low-density amorphous structure of InGaZnO<sub>4</sub> at 4.75 grams per cubic centimetre, In atom (bonded to 5 O; 3.63 Å from the defect) at interstitial H (charge -1; as a hydroxyl; nearest metals Zn at 2.5 Å, Zn at 2.5 Å, Zn at 3.2 Å, Ga at 3.6 Å and In at 3.6 Å); DFT-r2SCAN (remark: not checked against measurements; a learned potential made the glass; metals trap two of the electrons, and in HSE06 such forms are almost never as stable as charge +1; without the cell's charged background, about 0.2 eV higher per unit of positive charge; with the core hole its sign may differ); ΔE<sub>B</sub>(In 1s, initial state) with respect to the pristine-film In average: -0.14 eV; initial-state chemical shift of the In 1s XPS binding energy from the same atom's defect-free value: -0.05 eV
gaseous HfCl3(NEtMe)⁺, doublet, cation of: trichloro(ethylmethylamido)hafnium; ωB97X-D3(BJ); Hf(center)–Cl(ligand) distance: 2.291 Å; distance between the hafnium and nitrogen atoms: 2.216 Å; minimum Cl-Hf-Cl angle: 111 deg; ∠(Cl–Hf–Cl)_max: 116 deg; smallest angle subtended at hafnium by its chlorine and nitrogen neighbours: 102 deg; ∠(Cl–Hf–N)_max: 110 deg
(100) surface of antipolar orthorhombic (Pbca) ZrO2, long axis a, with water at a chemical potential of -1.0 eV from a free molecule's energy at 0 K, lowest termination found; r2SCAN+rVV10 (remark: this method missed its lab check); surface energy: 1.11 J/m²
gaseous MoHF, name: fluorohydridomolybdenum; ωB97M-V without VV10//ωB97X-D3(BJ); molecular dipole moment: 3.04 D
a 5-atom Zn cluster on Ru(0001), lowest flat-lying form; r2SCAN+rVV10; shortest Zn-Zn bond length in the cluster: 2.62 Å; min. distance to a surface ruthenium atom: 2.55 Å; overall charge state of the cluster from Bader charge analysis: 0.69 e; net Hirshfeld spin moment of the cluster: 0.0 μ_B; cluster–support adhesion energy, E<sub>adh</sub> (gas-phase cluster fixed in the adsorbed geometry as reference, positive for binding): 9.98 eV
amorphous oxide with a metal composition of In:Ga:Zn = 2:1:1, O atom (bonded to 2 In and 2 Zn; 2.72 Å from the defect) at an O vacancy (charge 0; the missing O was bonded to 2 In, 1 Ga and 1 Zn; nearest metals Ga at 1.7 Å, In at 2.0 Å, In at 2.2 Å, Zn at 2.2 Å and Zn at 3.1 Å); LAK on r2SCAN geometries (remark: such values missed their lab check; a learned potential made the glass; it may ionize in a larger cell); ¹⁷O NMR quadrupolar coupling parameter C_Q: -1.59 MHz
amorphous HfO<sub>2</sub> with 6.7×10¹⁴ F atoms/cm², reaction Hf* + 4 F* + PMe3(g) → Hf vacancy + HfF4(PMe3)(g) at a top Hf atom (originally bonded to 5 F and 1 O), 1.19 nm² cell; rev-vdW-DF2//r2SCAN+rVV10 (remark: not checked against measurements; one patch of a glass that a learned potential made; the surface is metastable, as it has a lower form); net reaction energy per atom removed: 2.55 eV
bare Cu(111), ordered monolayer of the thiol C11H24S (R-SH → RS* + ½ H2, R = undecyl), 4.55 molecules per nm², 1 per cell; rev-vdW-DF2 (remark: this kind of calculation missed its lab check; without the metal adatoms that real thiolates bind; such changes were mostly too negative); work function shift ΔΦ on coating: -1.17 eV